First-principles data

r2SCAN gives Al2B2CrMo (Amm2) a C44 of 180 GPa, a C55 of 205 GPa and a C66 of 171 GPa. r2SCAN gives La4CoZn3 (P4/mmm) a C11 of 77.6 GPa, a C12 of 33.6 GPa, a C13 of 37.8 GPa, a C33 of 75.0 GPa, a C44 of 30.7 GPa and a C66 of 34.5 GPa. r2SCAN predicts that RhSi2Ti (Pnma) has a C44 of 95.0 GPa, a C55 of 103 GPa and a C66 of 108 GPa. r²SCAN+U gives As2FeO6Sr2 (C2/m) a C11 of 150 GPa, a C12 of 43.7 GPa, a C13 of 47.8 GPa, a C22 of 154 GPa, a C23 of 2.2 GPa and a C33 of 96.0 GPa. r2SCAN gives Ga2Mg9Zn (P4/mmm) a C11 of 72.9 GPa, a C12 of 33.8 GPa, a C13 of 34.8 GPa, a C33 of 70.9 GPa, a C44 of 30.1 GPa and a C66 of 30.5 GPa. r2SCAN gives AgMg5S6 (C2/m) a C44 of 45.9 GPa, a C55 of 37.3 GPa, a C66 of 45.7 GPa, a C15 of 9.8 GPa, a C25 of 2.2 GPa and a C35 of 5.6 GPa. r2SCAN predicts that CLaMn2Si2 (P4/mmm) has a C11 of 233 GPa, a C12 of 55.9 GPa, a C13 of 49.6 GPa, a C33 of 231 GPa, a C44 of 91.0 GPa and a C66 of 86.2 GPa. r²SCAN+rVV10 predicts that K2C6O4Br2·2H2O (P21/c) has a C44 of 12.2 GPa, a C55 of 9.5 GPa, a C66 of 12.2 GPa, a C15 of -4.2 GPa, a C25 of -2.3 GPa and a C35 of -9.0 GPa. r²SCAN+U gives orthorhombic terbium cobaltate a C44 of 101 GPa, a C55 of 139 GPa and a C66 of 130 GPa. r2SCAN gives Au8ZnGa2 (P-1) a C45 of -3.9 GPa, a C46 of -5.9 GPa and a C56 of -1.6 GPa. r2SCAN gives Y8RuZn2 (C2/m) a C44 of 35.0 GPa, a C55 of 9.0 GPa, a C66 of 39.0 GPa, a C15 of -0.5 GPa, a C25 of 2.3 GPa and a C35 of -5.4 GPa. r²SCAN+rVV10 gives Ca(NH2SO3)2·4H2O (C2/c) a C11 of 73.5 GPa, a C12 of 34.0 GPa, a C13 of 22.8 GPa, a C22 of 63.9 GPa, a C23 of 18.2 GPa and a C33 of 37.4 GPa. r2SCAN gives strontium tantalum gallium silicate (P321) a C11 of 159 GPa, a C12 of 68.1 GPa, a C13 of 76.0 GPa, a C33 of 202 GPa, a C44 of 55.3 GPa and a C14 of 3.1 GPa. r2SCAN gives HfZr2Ni3PdAs4 (Pm) a C46 of 0.3 GPa. r2SCAN gives CoSc2Sn2 (I41/amd) a C11 of 173 GPa, a C12 of 55.1 GPa, a C13 of 52.0 GPa, a C33 of 140 GPa, a C44 of 44.2 GPa and a C66 of 65.2 GPa. r2SCAN predicts that CuTi5 (Cmmm) has a C11 of 157 GPa, a C12 of 101 GPa, a C13 of 89.8 GPa, a C22 of 140 GPa, a C23 of 102 GPa and a C33 of 153 GPa. r2SCAN gives Ag4Si4Sr3 (Immm) a C44 of 30.4 GPa, a C55 of 38.8 GPa and a C66 of 30.7 GPa. r2SCAN predicts that Al4CaIrSi2 (P4/mmm) has a C11 of 178 GPa, a C12 of 61.0 GPa, a C13 of 64.1 GPa, a C33 of 183 GPa, a C44 of 63.7 GPa and a C66 of 51.3 GPa. r2SCAN gives antiperovskite CLa3Sn a C11 of 136 GPa, a C12 of 30.2 GPa and a C44 of 38.4 GPa. r2SCAN gives CaCoN (P42/mmc) a C11 of 302 GPa, a C12 of 37.0 GPa, a C13 of 49.7 GPa, a C33 of 150 GPa, a C44 of 43.8 GPa and a C66 of 37.3 GPa. r2SCAN gives Mg6Ni (P-1) a C11 of 90.8 GPa, a C12 of 18.7 GPa, a C13 of 29.0 GPa, a C22 of 94.4 GPa, a C23 of 23.5 GPa and a C33 of 91.6 GPa. r2SCAN gives AuIn4 (Ccce) a C44 of 11.9 GPa, a C55 of 10.3 GPa and a C66 of 11.6 GPa. r2SCAN predicts that stannite-type copper cadmium tin selenide has a C11 of 78.2 GPa, a C12 of 52.5 GPa, a C13 of 51.2 GPa, a C33 of 76.8 GPa, a C44 of 30.3 GPa and a C66 of 32.7 GPa. r²SCAN+rVV10 predicts that AuAlTe (C2/m) has a C11 of 93.2 GPa, a C12 of 46.2 GPa, a C13 of 30.5 GPa, a C22 of 110 GPa, a C23 of 21.7 GPa and a C33 of 20.6 GPa.